Computed values

Formula & Theory & Remark & Result \\
\hline
gas-phase ligand-exchange reaction SiH2I2 + BH3 → SiH3I + BH2I & PBE0-D3(BJ)//ωB97X-D3(BJ) & not checked against measurements & enthalpy of the singlet transition state relative to the separated reactants at 298 K 16.3 kJ/mol \\
gas-phase oxidative addition IrCp + H2 → IrH2Cp & PBE0-D3(BJ)//ωB97X-D3(BJ) & the same calculation in ωB97M-V missed its lab check on activation energies; a lower saddle may exist; strong spin-orbit coupling is left out & activation enthalpy at 298 K relative to the separated reactants on the triplet surface -2.6 kJ/mol \\
the gas-phase reaction Te(NMe2)2 + NH3 → Te(NH2)(NMe2) + HNMe2 & ωB97M(2)//PBE0-D3(BJ) & not checked against measurements; the barrier from the reactants' complex may be much higher & single-step enthalpy of the transition state relative to separated reactants at 298 K 79.6 kJ/mol \\
gas-phase ligand exchange SiCl4 + SiH2Cl2 → SiHCl3 + SiHCl3 & ωB97M-V//ωB97X-D3(BJ) & not checked against measurements & enthalpy of the singlet transition state relative to the separated reactants at 298 K 183.8 kJ/mol \\